{"compound": "ordered ScSi1.5Ge0.5", "space_group": "R-3m, no. 166", "method": "DFT-PBEsol", "density of states within about 0.2 eV of the Fermi energy [states/eV per atom]": 0.799, "free-carrier plasma energy averaged over all directions [eV]": 5.440, "intraband plasma energy for polarisation parallel to the basal plane [eV]": 5.553, "c-axis unscreened plasma energy [eV]": 5.205, "mean ρ0 × λ over crystal directions [10⁻¹⁶ Ω m²]": 8.513, "product of resistivity and electron mean free path in the ab plane [10⁻¹⁶ Ω m²]": 7.938}
{"compound": "AlAs3BiIn3", "space_group": "R3m, no. 160", "method": "HISS", "density of states within about 0.2 eV of the Fermi energy [states/eV per atom]": 0.024}
{"compound": "Na2NiO4Zn", "space_group": "P2/m, no. 10", "system": "ε_[100] = -1.2%, uniaxial", "method": "r2SCAN+rVV10", "density of states within about 0.2 eV of the Fermi energy [states/eV per atom]": 0.280, "E_strain [meV atom⁻¹]": 0.990, "uniaxial stress (+ tensile, − compressive) [GPa]": -2.562}
{"compound": "CuHfTa", "space_group": "I4mm, no. 107", "method": "AM05+SOC", "density of states within about 0.2 eV of the Fermi energy [states/eV per atom]": 1.113, "average vF [10⁵ m/s]": 3.060}